Computed values

## first intermediate in the aqueous cleavage of the Ga-O bond of Ga(OH)2(H2O)-OGa(OH)2(H2O) (a cluster model of Ga2O3) by HO2⁻ (keeping its O-O bond), 3 further explicit waters, etchant at 1 mol/L, a path on which the metal first binds the new group; at this point: with the bond whole and a new group other than water on the metal
B3LYP-D4/C-PCM results
Ga–O distance to the leaving group: 1.812 angstrom

## second intermediate in the aqueous cleavage of the Ga-O bond of Ga(OH)2(H2O)-OIn(OH)2(H2O) (a cluster model of an oxide of In, Ga, Zn or Sn, such as IGZO or ITO) by HF2⁻, 3 further explicit waters, etchant at 1 mol/L, a path on which the metal first binds the new group; at this point: with the bond whole and a new group other than water on the metal
B3LYP-D4/C-PCM results
Ga–O distance to the leaving group: 1.943 angstrom

## the second intermediate in the aqueous cleavage of the Ga-O bond of [Ga(OH)3-OSi(OH)3]⁻ (a cluster model of a silicate of Ga) by HF, 3 further explicit waters, etchant at 1 mol/L, a path on which the metal first binds the new group; at this point: with the bond whole and a new group other than water on the metal
B3LYP-D4/C-PCM results
Ga–O distance to the leaving group: 2.280 angstrom
new Ga–F bond length: 1.895 angstrom
bond angle between the newly attached and departing groups: 180 deg

## the second transition state in the aqueous cleavage of the Ga-O bond of Ga(OH)2(H2O)-OGa(OH)2(H2O) (a cluster model of Ga2O3) by HF2⁻, 3 further explicit waters, etchant at 1 mol/L, a path on which the metal first binds the new group; at this point: Ga-F forms and H transfer
B3LYP-D4/C-PCM results
Ga–O distance to the leaving group: 1.903 angstrom
magnitude of the imaginary frequency ν‡: 118 1/cm
incipient Ga–F bond length: 2.760 angstrom
attack angle relative to the bond to the leaving group: 83 deg

## the first transition state in the aqueous cleavage of the Ga-O bond of Ga(OH)2(H2O)-OSn(OH)3 (a cluster model of an oxide of In, Ga, Zn or Sn, such as IGZO or ITO) by oxalic acid, 3 further explicit waters, etchant at 1 mol/L, a path on which the metal first binds the new group; at this point: Ga-O forms
B3LYP-D4/C-PCM results
Ga–O distance to the leaving group: 1.887 angstrom
magnitude of the imaginary frequency ν‡: 46 1/cm
incipient Ga–O bond length: 3.048 angstrom
attack angle relative to the bond to the leaving group: 76 deg

## gaseous Ga(OH)3
PBE0-D3(BJ) results
Ga-O internuclear separation (center-ligand): 1.766 angstrom
intrinsic atomic orbital charge on the central Ga: 1.31 e
QTAIM atomic charge q(Ga) at the central atom: 1.88 e

## aqueous Ga–O cleavage intermediate of Ga(OH)F(H2O)-OGa(OH)2(H2O) (cluster model for Ga2O3) with H3PO4 as the attacking reagent, 3 further explicit waters, etchant at 1 mol/L, a path on which the metal first binds the new group; at this point: with the bond whole and a new group other than water on the metal
B3LYP-D4/C-PCM results
Ga–O distance to the leaving group: 1.969 angstrom

## intermediate in the aqueous cleavage of the Ga-O bond of Ga(OH)2(H2O)-OGa(OH)2(H2O) (a cluster model of Ga2O3) by HF with H3O⁺, 3 further explicit waters, etchant at 1 mol/L, its parts already together, a path on which the metal first binds the new group; at this point: with the bond whole and a new group other than water on the metal
B3LYP-D4/C-PCM results
Ga–O distance to the leaving group: 1.958 angstrom
new Ga–F bond length: 1.854 angstrom
bond angle between the newly attached and departing groups: 175 deg

## fourth transition state in the aqueous cleavage of the Ga-O bond of Ga(OH)2(H2O)-OGa(OH)2(H2O) (a cluster model of Ga2O3) by HO2⁻ (keeping its O-O bond), 3 further explicit waters, etchant at 1 mol/L, a path on which the metal first binds the new group; at this point: Ga-O breaks
B3LYP-D4/C-PCM results
Ga–O distance to the leaving group: 2.701 angstrom
magnitude of the imaginary frequency ν‡: 81 1/cm

## first transition state in the aqueous cleavage of the Ga-O bond of [Ga(OH)3-OSi(OH)3]⁻ (a cluster model of a silicate of Ga) by H3PO4, 3 further explicit waters, etchant at 1 mol/L, a path on which the metal first binds the new group; at this point: Ga-O forms
B3LYP-D4/C-PCM results
Ga–O distance to the leaving group: 1.849 angstrom
magnitude of the imaginary frequency ν‡: 70 1/cm
incipient Ga–O bond length: 2.867 angstrom
attack angle relative to the bond to the leaving group: 81 deg

## gaseous Ga(OiPr)2⁺, singlet, cation of: diisopropoxogallium
ωB97X-D3(BJ) results
r(Ga-O) (center to ligand): 1.719 angstrom
O–Ga–O angle: 180 deg

## intermediate in the aqueous cleavage of the Ga-O bond of Ga(OH)2(H2O)-OIn(OH)2(H2O) (a cluster model of an oxide of In, Ga, Zn or Sn, such as IGZO or ITO) by HF, 3 further explicit waters, etchant at 1 mol/L, a path on which the metal first binds the new group; at this point: with the bond whole and a new group other than water on the metal
B3LYP-D4/C-PCM results
Ga–O distance to the leaving group: 1.923 angstrom
new Ga–F bond length: 1.948 angstrom
bond angle between the newly attached and departing groups: 90 deg